DFT results

At the r²SCAN level, Zr2ON2 (Iba2) shows a volume per atom of 13.1 Å³/atom.